Relaxed structures from a DFT study of Ge on Ta's site at the ⟨100⟩ edge dislocation in Ta (Im-3m)

They can include metastable forms and reference structures, such as a clean host or a free molecule. Learned potentials proposed many of the starting structures, and made any amorphous part.

The defect in the dipole's cell (GeTa407), relaxed in PBEsol with the first 192 atoms held:
408
Lattice="28.0768 0 0 0.112 27.8346 2.3206 0 0 9.2825" pbc="T T T"
Ta 5.327 1.472 2.318
Ta 8.729 1.502 2.318
Ta 3.347 3.497 2.319
Ta 10.697 3.538 2.317
Ta 7.019 3.828 2.317
Ta 16.106 5.436 2.319
Ta 26.097 5.458 2.318
Ta 1.37 5.593 2.318
Ta 12.763 5.572 2.317
Ta 4.778 5.749 2.321
Ta 9.258 5.774 2.313
Ta 17.836 7.697 2.318
Ta 21.106 7.659 2.319
Ta 24.381 7.711 2.319
Ta 14.589 7.81 2.318
Ta 27.636 7.831 2.318
Ta 2.739 8.019 2.319
Ta 11.427 8.005 2.315
Ta 5.71 8.284 2.317
Ta 8.484 8.375 2.315
Ta 19.503 10.005 2.319
Ta 22.727 10.01 2.32
Ta 16.317 10.117 2.317
Ta 25.921 10.127 2.32
Ta 0.963 10.323 2.319
Ta 13.211 10.316 2.317
Ta 4.005 10.595 2.318
Ta 10.188 10.617 2.316
Ta 7.082 10.804 2.316
Ta 14.852 12.637 2.318
Ta 27.404 12.641 2.318
Ta 2.404 12.882 2.318
Ta 11.787 12.89 2.317
Ta 5.515 13.109 2.318
Ta 8.672 13.114 2.316
Ta 3.933 15.4 2.317
Ta 10.266 15.406 2.318
Ta 7.101 15.495 2.317
Ta 5.497 17.825 2.317
Ta 8.721 17.83 2.318
Ta 7.118 20.176 2.318
Ta 5.461 22.47 2.318
Ta 8.789 22.482 2.318
Ta 7.131 24.783 2.318
Ta 5.442 27.041 2.318
Ta 8.841 27.06 2.318
Ta 3.553 1.359 4.638
Ta 10.469 1.425 4.638
Ta 7.043 1.525 4.638
Ta 1.551 3.376 4.639
Ta 12.562 3.352 4.638
Ta 5.207 3.688 4.639
Ta 8.789 3.801 4.638
Ta 14.436 5.5 4.639
Ta 27.765 5.52 4.638
Ta 11.097 5.629 4.637
Ta 3.053 5.663 4.64
Ta 6.778 5.936 4.645
Ta 16.206 7.748 4.639
Ta 19.47 7.666 4.639
Ta 22.744 7.674 4.64
Ta 26.014 7.767 4.639
Ta 1.161 7.909 4.639
Ta 12.992 7.902 4.637
Ta 4.266 8.111 4.638
Ta 9.918 8.076 4.635
Ta 7.119 8.6 4.637
Ta 17.903 10.046 4.639
Ta 21.115 9.994 4.641
Ta 24.33 10.056 4.641
Ta 14.75 10.207 4.638
Ta 27.495 10.216 4.64
Ta 2.487 10.444 4.639
Ta 11.692 10.442 4.636
Ta 5.509 10.768 4.638
Ta 8.679 10.779 4.637
Ta 0.867 12.76 4.639
Ta 13.315 12.758 4.638
Ta 3.943 13.016 4.638
Ta 10.246 13.026 4.637
Ta 7.096 13.143 4.637
Ta 2.367 15.309 4.639
Ta 11.829 15.316 4.639
Ta 5.514 15.464 4.637
Ta 8.687 15.472 4.638
Ta 3.894 17.779 4.637
Ta 7.109 17.841 4.638
Ta 10.322 17.789 4.639
Ta 5.48 20.161 4.638
Ta 8.754 20.169 4.639
Ta 7.124 22.491 4.639
Ta 5.441 24.76 4.639
Ta 8.823 24.775 4.639
Ta 3.726 26.98 4.638
Ta 10.546 27.007 4.639
Ta 7.143 27.07 4.639
Ta 5.327 1.472 6.959
Ta 8.729 1.501 6.959
Ta 3.347 3.497 6.96
Ta 10.697 3.538 6.958
Ta 7.019 3.828 6.959
Ta 16.106 5.436 6.96
Ta 26.097 5.458 6.959
Ta 1.37 5.593 6.959
Ta 12.763 5.572 6.958
Ta 4.778 5.749 6.962
Ta 9.258 5.774 6.954
Ta 17.836 7.697 6.96
Ta 21.106 7.659 6.961
Ta 24.381 7.711 6.96
Ta 14.589 7.81 6.959
Ta 27.636 7.831 6.959
Ta 2.739 8.019 6.96
Ta 11.427 8.005 6.956
Ta 5.71 8.284 6.958
Ta 8.484 8.375 6.956
Ta 19.503 10.005 6.96
Ta 22.727 10.01 6.962
Ta 16.317 10.117 6.959
Ta 25.921 10.127 6.961
Ta 0.963 10.323 6.96
Ta 13.211 10.316 6.958
Ta 4.005 10.595 6.959
Ta 10.188 10.617 6.957
Ta 7.082 10.804 6.958
Ta 14.852 12.637 6.959
Ta 27.404 12.641 6.96
Ta 2.404 12.882 6.959
Ta 11.787 12.89 6.958
Ta 5.515 13.109 6.959
Ta 8.672 13.114 6.957
Ta 3.933 15.4 6.958
Ta 10.266 15.406 6.959
Ta 7.101 15.495 6.958
Ta 5.497 17.825 6.958
Ta 8.721 17.83 6.959
Ta 7.118 20.176 6.959
Ta 5.461 22.47 6.96
Ta 8.789 22.482 6.959
Ta 7.131 24.783 6.959
Ta 5.442 27.041 6.959
Ta 8.841 27.06 6.96
Ta 3.553 1.359 9.279
Ta 10.469 1.425 9.279
Ta 7.043 1.525 9.279
Ta 1.551 3.376 9.28
Ta 12.562 3.352 9.279
Ta 5.206 3.688 9.28
Ta 8.789 3.801 9.279
Ta 14.436 5.5 9.28
Ta 27.765 5.52 9.279
Ta 11.097 5.629 9.277
Ta 3.053 5.663 9.281
Ta 6.778 5.936 9.285
Ta 16.206 7.748 9.28
Ta 19.47 7.666 9.28
Ta 22.744 7.674 9.281
Ta 26.014 7.767 9.28
Ta 1.161 7.909 9.28
Ta 12.992 7.902 9.277
Ta 4.266 8.111 9.279
Ta 9.918 8.076 9.276
Ta 7.119 8.6 9.277
Ta 17.903 10.046 9.279
Ta 21.115 9.994 9.281
Ta 24.33 10.056 9.282
Ta 14.75 10.207 9.279
Ta 27.495 10.216 9.28
Ta 2.487 10.444 9.28
Ta 11.692 10.442 9.277
Ta 5.509 10.768 9.279
Ta 8.679 10.779 9.277
Ta 0.867 12.76 9.28
Ta 13.315 12.758 9.279
Ta 3.943 13.016 9.279
Ta 10.246 13.026 9.278
Ta 7.096 13.143 9.278
Ta 2.367 15.309 9.279
Ta 11.829 15.316 9.28
Ta 5.514 15.464 9.278
Ta 8.687 15.472 9.279
Ta 3.894 17.779 9.278
Ta 7.109 17.841 9.278
Ta 10.322 17.789 9.28
Ta 5.48 20.161 9.279
Ta 8.754 20.169 9.28
Ta 7.125 22.491 9.279
Ta 5.441 24.76 9.28
Ta 8.823 24.775 9.28
Ta 3.726 26.98 9.279
Ta 10.546 27.007 9.279
Ta 7.143 27.07 9.279
Ta 19.082 22.005 2.234
Ta 23.338 22.041 2.185
Ta 19.379 0.778 2.318
Ta 22.79 0.792 2.318
Ta 15.938 0.918 2.319
Ta 26.245 0.951 2.319
Ta 1.737 1.211 2.318
Ta 12.311 1.236 2.317
Ta 17.712 3.103 2.318
Ta 21.094 3.053 2.319
Ta 24.471 3.123 2.318
Ta 14.305 3.252 2.318
Ta 27.888 3.276 2.318
Ta 19.436 5.354 2.319
Ta 22.763 5.365 2.318
Ta 21.125 12.345 2.317
Ta 17.961 12.425 2.318
Ta 24.29 12.436 2.319
Ta 19.553 14.722 2.312
Ta 22.711 14.736 2.312
Ta 16.437 14.929 2.317
Ta 25.819 14.946 2.317
Ta 0.819 15.193 2.319
Ta 13.371 15.197 2.319
Ta 21.143 17.02 2.308
Ta 18.025 17.186 2.307
Ta 24.221 17.228 2.308
Ta 15.005 17.511 2.322
Ta 27.261 17.511 2.32
Ta 2.302 17.707 2.318
Ta 11.905 17.719 2.32
Ta 19.7 19.364 2.304
Ta 16.793 19.825 2.328
Ta 25.482 19.823 2.325
Ta 0.586 20.005 2.32
Ta 13.64 20.025 2.321
Ta 3.842 20.124 2.318
Ta 10.391 20.14 2.318
Ta 26.841 22.237 2.327
Ta 15.484 22.26 2.321
Ta 2.126 22.376 2.321
Ta 12.126 22.399 2.319
Ta 21.206 24.072 2.302
Ta 17.567 24.265 2.325
Ta 24.844 24.305 2.313
Ta 0.332 24.552 2.32
Ta 13.931 24.576 2.318
Ta 3.754 24.712 2.319
Ta 10.515 24.731 2.318
Ta 19.48 26.359 2.32
Ta 22.91 26.381 2.314
Ta 15.921 26.583 2.332
Ta 26.48 26.61 2.327
Ta 1.98 26.877 2.319
Ta 12.28 26.914 2.318
Ta 22.515 19.467 2.351
Ta 17.666 0.844 4.631
Ta 21.083 0.779 4.637
Ta 24.508 0.865 4.633
Ta 14.157 1.055 4.637
Ta 28.018 1.074 4.637
Ta 19.402 3.069 4.636
Ta 22.783 3.081 4.636
Ta 16.014 3.17 4.636
Ta 26.17 3.191 4.636
Ta 21.1 5.35 4.638
Ta 17.768 5.389 4.639
Ta 24.432 5.409 4.638
Ta 19.538 12.356 4.64
Ta 22.713 12.366 4.642
Ta 16.396 12.517 4.639
Ta 25.855 12.528 4.639
Ta 21.132 14.676 4.64
Ta 17.984 14.794 4.641
Ta 24.275 14.818 4.64
Ta 14.909 15.076 4.64
Ta 27.354 15.078 4.639
Ta 19.542 17.038 4.641
Ta 22.704 17.069 4.641
Ta 16.527 17.378 4.641
Ta 25.737 17.383 4.639
Ta 0.73 17.618 4.638
Ta 13.472 17.628 4.64
Ta 21.064 19.239 4.641
Ta 18.293 19.724 4.642
Ta 23.958 19.71 4.64
Ta 15.238 19.926 4.642
Ta 27.052 19.923 4.639
Ta 2.206 20.069 4.639
Ta 12.023 20.09 4.639
Ta 21.504 21.876 4.638
Ta 17.196 22.19 4.642
Ta 25.106 22.163 4.638
Ta 0.443 22.311 4.639
Ta 13.804 22.331 4.639
Ta 3.792 22.427 4.64
Ta 10.458 22.449 4.638
Ta 19.477 24.02 4.639
Ta 23.001 24.12 4.638
Ta 26.63 24.435 4.638
Ta 15.706 24.453 4.639
Ta 2.055 24.642 4.639
Ta 12.21 24.664 4.639
Ta 21.186 26.313 4.639
Ta 17.756 26.408 4.64
Ta 24.667 26.466 4.639
Ta 0.198 26.743 4.638
Ta 14.074 26.759 4.638
Ta 22.514 19.47 6.93
Ta 15.92 26.582 6.947
Ta 19.373 0.812 6.959
Ta 22.795 0.827 6.96
Ta 15.93 0.934 6.959
Ta 26.252 0.966 6.96
Ta 1.74 1.212 6.959
Ta 12.313 1.235 6.959
Ta 17.714 3.11 6.96
Ta 21.092 3.065 6.96
Ta 24.471 3.13 6.959
Ta 14.304 3.253 6.959
Ta 27.888 3.276 6.959
Ta 19.436 5.359 6.96
Ta 22.764 5.37 6.96
Ta 21.125 12.344 6.965
Ta 17.961 12.425 6.961
Ta 24.29 12.436 6.962
Ta 19.554 14.722 6.969
Ta 22.712 14.736 6.968
Ta 16.437 14.929 6.964
Ta 25.819 14.946 6.962
Ta 0.819 15.193 6.959
Ta 13.371 15.196 6.959
Ta 21.144 17.021 6.974
Ta 18.024 17.184 6.974
Ta 24.222 17.23 6.97
Ta 15.005 17.511 6.96
Ta 27.261 17.51 6.958
Ta 2.302 17.707 6.957
Ta 11.906 17.718 6.958
Ta 19.696 19.36 6.981
Ta 16.793 19.825 6.956
Ta 25.482 19.823 6.953
Ta 0.586 20.004 6.958
Ta 13.639 20.025 6.959
Ta 3.842 20.123 6.958
Ta 10.391 20.141 6.959
Ta 26.842 22.237 6.951
Ta 15.484 22.26 6.961
Ta 2.126 22.376 6.958
Ta 12.126 22.398 6.959
Ta 21.206 24.073 6.975
Ta 17.568 24.263 6.955
Ta 24.845 24.306 6.963
Ta 0.332 24.552 6.957
Ta 13.931 24.575 6.96
Ta 3.754 24.711 6.959
Ta 10.515 24.731 6.959
Ta 19.48 26.358 6.959
Ta 22.911 26.381 6.963
Ta 26.48 26.61 6.95
Ta 1.98 26.877 6.957
Ta 12.28 26.914 6.958
Ta 19.087 22.003 7.059
Ta 23.339 22.043 7.09
Ta 17.666 0.844 9.288
Ta 21.084 0.779 9.282
Ta 24.508 0.866 9.287
Ta 14.157 1.055 9.282
Ta 28.017 1.075 9.282
Ta 19.402 3.069 9.284
Ta 22.783 3.081 9.282
Ta 16.015 3.17 9.283
Ta 26.17 3.192 9.282
Ta 21.1 5.349 9.282
Ta 17.768 5.389 9.282
Ta 24.432 5.409 9.281
Ta 19.54 12.366 9.281
Ta 22.711 12.376 9.282
Ta 16.398 12.518 9.28
Ta 25.854 12.529 9.28
Ta 21.132 14.712 9.282
Ta 17.991 14.81 9.282
Ta 24.27 14.831 9.281
Ta 14.903 15.064 9.281
Ta 27.358 15.07 9.28
Ta 19.588 17.123 9.282
Ta 22.679 17.15 9.281
Ta 16.518 17.35 9.283
Ta 25.735 17.369 9.28
Ta 0.732 17.618 9.28
Ta 13.464 17.625 9.281
Ta 18.265 19.66 9.284
Ta 21.132 19.709 9.281
Ta 23.982 19.685 9.281
Ta 15.227 19.917 9.283
Ta 27.066 19.905 9.28
Ta 2.211 20.068 9.28
Ta 12.021 20.091 9.281
Ta 17.142 22.17 9.283
Ta 25.228 22.164 9.279
Ta 0.454 22.31 9.281
Ta 13.804 22.335 9.281
Ge 21.221 22.34 9.279
Ta 3.789 22.427 9.28
Ta 10.461 22.45 9.279
Ta 19.301 24.202 9.282
Ta 23.084 24.254 9.279
Ta 15.712 24.47 9.28
Ta 26.666 24.47 9.28
Ta 2.058 24.643 9.28
Ta 12.21 24.668 9.28
Ta 21.186 26.375 9.279
Ta 17.692 26.481 9.28
Ta 24.716 26.516 9.281
Ta 0.202 26.75 9.279
Ta 14.084 26.76 9.28

The defect in the dipole's cell (GeTa407), relaxed in PBEsol with the first 194 atoms held:
408
Lattice="28.0768 0 0 0.112 27.8346 2.3206 0 0 9.2825" pbc="T T T"
Ta 19.383 0.775 2.318
Ta 22.782 0.793 2.319
Ta 15.951 0.914 2.319
Ta 26.24 0.953 2.319
Ta 17.715 3.101 2.318
Ta 21.093 3.052 2.319
Ta 24.468 3.122 2.318
Ta 14.313 3.249 2.318
Ta 27.883 3.274 2.318
Ta 3.347 3.497 2.319
Ta 10.697 3.538 2.317
Ta 7.019 3.828 2.317
Ta 16.106 5.436 2.319
Ta 19.435 5.353 2.319
Ta 22.764 5.365 2.319
Ta 26.097 5.458 2.318
Ta 1.37 5.593 2.318
Ta 12.763 5.572 2.317
Ta 4.778 5.749 2.321
Ta 9.258 5.774 2.313
Ta 17.836 7.697 2.318
Ta 21.106 7.659 2.319
Ta 24.381 7.711 2.319
Ta 14.589 7.81 2.318
Ta 27.636 7.831 2.318
Ta 2.739 8.019 2.319
Ta 11.427 8.005 2.315
Ta 5.71 8.284 2.317
Ta 8.484 8.375 2.315
Ta 19.503 10.005 2.319
Ta 22.727 10.01 2.32
Ta 16.317 10.117 2.317
Ta 25.921 10.127 2.32
Ta 0.963 10.323 2.319
Ta 13.211 10.316 2.317
Ta 21.123 12.34 2.32
Ta 17.958 12.429 2.319
Ta 24.292 12.435 2.32
Ta 19.552 14.721 2.321
Ta 22.71 14.726 2.319
Ta 21.143 17.031 2.32
Ta 19.74 19.46 2.322
Ta 22.514 19.551 2.32
Ta 18.967 22.061 2.325
Ta 23.446 22.086 2.318
Ta 21.206 24.007 2.319
Ta 19.495 26.333 2.319
Ta 22.897 26.362 2.319
Ta 17.678 0.828 4.639
Ta 21.081 0.765 4.639
Ta 24.498 0.855 4.64
Ta 19.401 3.06 4.639
Ta 22.783 3.075 4.639
Ta 16.023 3.164 4.639
Ta 26.164 3.188 4.639
Ta 1.551 3.376 4.639
Ta 12.562 3.352 4.638
Ta 5.207 3.688 4.639
Ta 8.789 3.801 4.638
Ta 21.1 5.344 4.639
Ta 17.769 5.387 4.64
Ta 24.431 5.407 4.639
Ta 14.436 5.5 4.639
Ta 27.765 5.52 4.638
Ta 11.097 5.629 4.637
Ta 3.053 5.663 4.64
Ta 6.778 5.936 4.645
Ta 16.206 7.748 4.639
Ta 19.47 7.666 4.639
Ta 22.744 7.674 4.64
Ta 26.014 7.767 4.639
Ta 1.161 7.909 4.639
Ta 12.992 7.902 4.637
Ta 4.266 8.111 4.638
Ta 9.918 8.076 4.635
Ta 7.119 8.6 4.637
Ta 17.903 10.046 4.639
Ta 21.115 9.994 4.641
Ta 24.33 10.056 4.641
Ta 14.75 10.207 4.638
Ta 27.495 10.216 4.64
Ta 19.537 12.363 4.64
Ta 22.71 12.371 4.641
Ta 16.396 12.52 4.639
Ta 25.858 12.526 4.64
Ta 21.129 14.691 4.641
Ta 17.979 14.809 4.641
Ta 24.281 14.818 4.64
Ta 19.545 17.056 4.641
Ta 22.715 17.067 4.64
Ta 21.105 19.235 4.641
Ta 21.446 21.899 4.638
Ta 19.435 24.034 4.64
Ta 23.018 24.146 4.639
Ta 21.181 26.31 4.64
Ta 17.755 26.41 4.64
Ta 24.671 26.476 4.64
Ta 19.383 0.775 6.96
Ta 22.782 0.793 6.96
Ta 15.951 0.914 6.96
Ta 26.24 0.953 6.96
Ta 17.715 3.101 6.96
Ta 21.093 3.052 6.96
Ta 24.468 3.122 6.959
Ta 14.313 3.249 6.96
Ta 27.883 3.274 6.959
Ta 3.347 3.497 6.96
Ta 10.697 3.538 6.958
Ta 7.019 3.828 6.959
Ta 16.106 5.436 6.96
Ta 19.435 5.353 6.96
Ta 22.764 5.365 6.96
Ta 26.097 5.458 6.959
Ta 1.37 5.593 6.959
Ta 12.763 5.572 6.958
Ta 4.778 5.749 6.962
Ta 9.258 5.774 6.954
Ta 17.836 7.697 6.96
Ta 21.106 7.659 6.961
Ta 24.381 7.711 6.96
Ta 14.589 7.81 6.959
Ta 27.636 7.831 6.959
Ta 2.739 8.019 6.96
Ta 11.427 8.005 6.956
Ta 5.71 8.284 6.958
Ta 8.484 8.375 6.956
Ta 19.503 10.005 6.96
Ta 22.727 10.01 6.962
Ta 16.317 10.117 6.959
Ta 25.921 10.127 6.961
Ta 0.963 10.323 6.96
Ta 13.211 10.316 6.958
Ta 21.123 12.34 6.962
Ta 17.958 12.429 6.96
Ta 24.292 12.435 6.961
Ta 19.552 14.721 6.962
Ta 22.71 14.726 6.961
Ta 21.143 17.031 6.961
Ta 19.741 19.461 6.963
Ta 22.515 19.551 6.961
Ta 18.966 22.062 6.966
Ta 23.446 22.086 6.959
Ta 21.206 24.007 6.961
Ta 19.495 26.333 6.96
Ta 22.897 26.362 6.96
Ta 17.678 0.828 9.28
Ta 21.081 0.765 9.28
Ta 24.498 0.855 9.281
Ta 19.401 3.06 9.28
Ta 22.783 3.075 9.28
Ta 16.023 3.164 9.28
Ta 26.164 3.188 9.28
Ta 1.551 3.376 9.28
Ta 12.562 3.352 9.279
Ta 5.206 3.688 9.28
Ta 8.789 3.801 9.279
Ta 21.1 5.343 9.28
Ta 17.769 5.387 9.281
Ta 24.431 5.407 9.279
Ta 14.436 5.5 9.28
Ta 27.765 5.52 9.279
Ta 11.097 5.629 9.277
Ta 3.053 5.663 9.281
Ta 6.778 5.936 9.285
Ta 16.206 7.748 9.28
Ta 19.47 7.666 9.28
Ta 22.744 7.674 9.281
Ta 26.014 7.767 9.28
Ta 1.161 7.909 9.28
Ta 12.992 7.902 9.277
Ta 4.266 8.111 9.279
Ta 9.918 8.076 9.276
Ta 7.119 8.6 9.277
Ta 17.903 10.046 9.279
Ta 21.115 9.994 9.281
Ta 24.33 10.056 9.282
Ta 14.75 10.207 9.279
Ta 27.495 10.216 9.28
Ta 19.537 12.363 9.281
Ta 22.71 12.371 9.282
Ta 16.395 12.52 9.279
Ta 25.858 12.526 9.28
Ta 21.129 14.691 9.282
Ta 17.979 14.809 9.282
Ta 24.282 14.818 9.281
Ta 19.545 17.056 9.282
Ta 22.715 17.067 9.281
Ta 21.105 19.235 9.282
Ta 21.447 21.899 9.277
Ta 19.435 24.034 9.281
Ta 23.018 24.146 9.28
Ta 21.181 26.31 9.28
Ta 17.755 26.41 9.281
Ta 24.671 26.476 9.281
Ta 1.74 1.214 2.317
Ta 12.309 1.242 2.317
Ta 5.327 1.473 2.32
Ta 8.73 1.502 2.32
Ta 4.004 10.596 2.318
Ta 10.188 10.618 2.316
Ta 7.081 10.803 2.317
Ta 14.85 12.639 2.318
Ta 27.405 12.643 2.319
Ta 2.404 12.885 2.318
Ta 11.786 12.893 2.317
Ta 5.513 13.104 2.318
Ta 8.673 13.11 2.316
Ta 16.437 14.946 2.32
Ta 25.821 14.954 2.319
Ta 0.822 15.197 2.319
Ta 13.371 15.2 2.318
Ta 3.938 15.402 2.317
Ta 10.26 15.409 2.317
Ta 7.1 15.479 2.317
Ta 18.035 17.219 2.32
Ta 24.221 17.24 2.318
Ta 15.011 17.52 2.32
Ta 27.263 17.513 2.319
Ta 2.305 17.708 2.318
Ta 11.906 17.717 2.319
Ta 5.5 17.831 2.317
Ta 8.717 17.835 2.316
Ta 16.793 19.83 2.322
Ta 25.489 19.816 2.319
Ta 0.596 20.004 2.32
Ta 13.629 20.025 2.318
Ta 3.834 20.119 2.318
Ta 10.399 20.133 2.317
Ta 7.118 20.168 2.317
Ta 26.858 22.242 2.32
Ta 15.456 22.263 2.319
Ta 2.134 22.377 2.32
Ta 12.112 22.398 2.317
Ta 5.469 22.456 2.319
Ta 8.781 22.466 2.318
Ta 17.525 24.297 2.319
Ta 24.879 24.337 2.318
Ta 0.345 24.558 2.318
Ta 13.908 24.583 2.318
Ta 3.765 24.709 2.319
Ta 10.502 24.729 2.318
Ta 7.133 24.798 2.318
Ta 15.912 26.592 2.319
Ta 26.487 26.619 2.319
Ta 1.986 26.879 2.317
Ta 12.273 26.918 2.317
Ta 5.443 27.04 2.318
Ta 8.841 27.059 2.318
Ta 14.16 1.058 4.639
Ta 28.017 1.079 4.639
Ta 3.551 1.357 4.638
Ta 10.473 1.424 4.638
Ta 7.042 1.522 4.638
Ta 2.487 10.445 4.64
Ta 11.692 10.443 4.637
Ta 5.509 10.768 4.639
Ta 8.679 10.778 4.638
Ta 0.867 12.762 4.639
Ta 13.314 12.76 4.638
Ta 3.944 13.02 4.638
Ta 10.243 13.03 4.637
Ta 7.096 13.145 4.636
Ta 14.908 15.079 4.639
Ta 27.359 15.077 4.639
Ta 2.368 15.312 4.638
Ta 11.827 15.319 4.638
Ta 5.515 15.469 4.643
Ta 8.686 15.476 4.644
Ta 16.532 17.395 4.641
Ta 25.737 17.392 4.638
Ta 0.733 17.621 4.642
Ta 13.47 17.631 4.642
Ta 3.904 17.78 4.637
Ta 7.11 17.832 4.629
Ta 10.311 17.789 4.639
Ta 23.957 19.725 4.639
Ta 18.307 19.761 4.642
Ta 15.23 19.934 4.641
Ta 27.065 19.926 4.64
Ta 2.228 20.067 4.642
Ta 12.001 20.085 4.642
Ta 5.482 20.156 4.629
Ta 8.752 20.164 4.625
Ta 17.126 22.207 4.641
Ta 25.173 22.172 4.639
Ta 0.466 22.312 4.643
Ta 13.782 22.331 4.641
Ta 3.807 22.424 4.639
Ta 10.443 22.444 4.636
Ta 7.125 22.485 4.638
Ta 15.658 24.481 4.639
Ta 26.676 24.458 4.639
Ta 2.065 24.642 4.638
Ta 5.449 24.749 4.646
Ta 12.198 24.666 4.637
Ta 8.817 24.764 4.646
Ta 0.209 26.755 4.639
Ta 14.062 26.776 4.639
Ta 3.731 26.975 4.635
Ta 10.543 27.002 4.636
Ta 7.143 27.068 4.638
Ta 1.74 1.214 6.96
Ta 12.309 1.242 6.96
Ta 5.327 1.473 6.957
Ta 8.73 1.502 6.957
Ta 4.003 10.597 6.959
Ta 10.189 10.619 6.958
Ta 7.081 10.803 6.958
Ta 14.851 12.638 6.959
Ta 27.404 12.642 6.96
Ta 2.404 12.887 6.96
Ta 11.785 12.895 6.958
Ta 5.516 13.11 6.959
Ta 8.669 13.115 6.957
Ta 16.437 14.947 6.961
Ta 25.821 14.954 6.96
Ta 0.823 15.2 6.96
Ta 13.37 15.205 6.959
Ta 3.928 15.395 6.958
Ta 10.269 15.401 6.959
Ta 7.101 15.5 6.958
Ta 18.037 17.218 6.962
Ta 24.219 17.239 6.96
Ta 15.012 17.521 6.961
Ta 27.262 17.512 6.961
Ta 2.318 17.714 6.959
Ta 11.893 17.725 6.96
Ta 5.502 17.827 6.958
Ta 8.714 17.832 6.959
Ta 16.796 19.83 6.964
Ta 25.488 19.816 6.959
Ta 0.583 20.002 6.96
Ta 13.641 20.025 6.961
Ta 3.855 20.121 6.959
Ta 10.375 20.134 6.958
Ge 7.119 20.194 6.958
Ta 26.857 22.24 6.961
Ta 15.459 22.262 6.961
Ta 2.144 22.372 6.96
Ta 12.101 22.393 6.959
Ta 5.458 22.481 6.959
Ta 8.794 22.494 6.959
Ta 17.524 24.297 6.961
Ta 24.879 24.336 6.959
Ta 0.348 24.555 6.96
Ta 13.906 24.58 6.959
Ta 3.753 24.719 6.96
Ta 10.514 24.74 6.959
Ta 7.132 24.777 6.959
Ta 15.913 26.592 6.96
Ta 26.486 26.619 6.96
Ta 1.986 26.879 6.958
Ta 12.272 26.918 6.959
Ta 5.443 27.043 6.959
Ta 8.841 27.062 6.959
Ta 14.16 1.059 9.28
Ta 28.017 1.079 9.281
Ta 3.554 1.356 9.28
Ta 10.469 1.422 9.279
Ta 7.044 1.525 9.28
Ta 2.487 10.445 9.281
Ta 11.693 10.443 9.278
Ta 5.509 10.768 9.278
Ta 8.679 10.778 9.277
Ta 0.867 12.762 9.28
Ta 13.314 12.761 9.28
Ta 3.945 13.02 9.28
Ta 10.243 13.03 9.278
Ta 7.095 13.145 9.28
Ta 14.908 15.079 9.281
Ta 27.358 15.077 9.281
Ta 2.368 15.313 9.281
Ta 11.827 15.319 9.281
Ta 5.514 15.469 9.272
Ta 8.685 15.477 9.273
Ta 16.532 17.395 9.283
Ta 25.737 17.392 9.28
Ta 0.734 17.623 9.277
Ta 13.471 17.631 9.278
Ta 3.904 17.78 9.279
Ta 7.108 17.832 9.287
Ta 10.311 17.789 9.279
Ta 23.957 19.725 9.281
Ta 18.308 19.76 9.284
Ta 15.23 19.933 9.283
Ta 27.065 19.926 9.281
Ta 2.227 20.068 9.277
Ta 12 20.085 9.277
Ta 5.482 20.157 9.289
Ta 8.751 20.163 9.287
Ta 17.126 22.206 9.283
Ta 25.172 22.172 9.28
Ta 0.467 22.312 9.279
Ta 13.782 22.331 9.276
Ta 3.807 22.425 9.281
Ta 10.443 22.444 9.28
Ta 7.125 22.486 9.279
Ta 15.658 24.482 9.281
Ta 26.676 24.457 9.28
Ta 2.065 24.642 9.281
Ta 5.449 24.75 9.273
Ta 12.198 24.665 9.28
Ta 8.818 24.763 9.273
Ta 0.209 26.755 9.279
Ta 14.061 26.775 9.279
Ta 3.731 26.975 9.282
Ta 10.543 27.002 9.282
Ta 7.143 27.068 9.281
